Simulation summary

Compound & Symmetry & Theory & Result \\
\hline
orthorhombic CoFeMg₂Ge₂ & Ibam, #72 & r2SCAN & average iron spin moment with its induced spin polarisation included 2.38 μ_B; average cobalt spin moment with its induced spin polarisation included 1.41 μ_B \\
BaOsCl6 & R-3m & r2SCAN+rVV10 & average osmium spin moment with its induced spin polarisation included 2 μ_B \\